DFT results

According to r2SCAN+rVV10, an adatom of Pt on free-standing monolayer 2H-WSe2 (remark: not checked against measurements) has an E_form (neutral, fcc Pt reference) of 3.42 eV.
According to r2SCAN+rVV10, Al on Mo's site in free-standing monolayer 2H-MoS2 (remark: a lower bound, as the guest's own compounds aren't counted; not checked against measurements) has an energy of formation when neutral, molybdenum-rich, taking aluminum from its fcc crystal of 3.18 eV and an energy of formation when neutral, sulfur-rich, taking aluminum from its fcc crystal of 0.40 eV.
At the HSE06 hybrid DFT level, Co_Pt defect in a free-standing 1T-PtS2 monolayer (remark: a hybrid suits the metal reservoir poorly; a lower bound, as the guest's own compounds aren't counted; not checked against measurements) shows a formation energy E_f of the neutral defect in the Pt-rich limit, relative to hcp Co of 0.96 eV and a formation energy E_f of the neutral defect in the S-rich limit, relative to hcp Co of -0.47 eV.
At the HSE06 hybrid DFT level, an interstitial W atom inside a free-standing 2H-WS2 monolayer at +4% biaxial strain (remark: not checked against measurements) shows a formation enthalpy of the neutral defect with respect to bcc W of 4.40 eV, an energy of formation when neutral, tungsten-rich environment of 4.40 eV and an energy of formation when neutral, sulfur-rich environment of 6.98 eV.
According to r2SCAN+rVV10, H-for-Se substitution in a freestanding monolayer of GaSe (remark: not checked against measurements) has a formation energy of the neutral defect relative to gas-phase H2 and solid Se of 3.19 eV.
According to rev-vdW-DF2, Fe substituting for Mo in free-standing monolayer 2H-MoTe2 (remark: its spin or shape changed in this method; a lower bound, as the guest's own compounds aren't counted; not checked against measurements) has an E_f (q = 0, Mo-rich, μ_Fe = μ(bcc Fe)) of 1.52 eV and an E_f (q = 0, Te-rich, μ_Fe = μ(bcc Fe)) of 0.99 eV.
At the HSE06 hybrid DFT level, Co_Pd in free-standing monolayer penta-PdSe2 (remark: a hybrid suits the metal reservoir poorly; not checked against measurements) shows a formation energy when neutral (from hcp Co and fcc Pd) of 0.51 eV.
At the r2SCAN+rVV10 level, C_Se defect in a free-standing 1T-ZrSe2 monolayer (remark: depends on the cell's size; a carrier spreads over the cell; not checked against measurements) shows a formation energy when neutral (from graphite and solid Se) of 4.53 eV.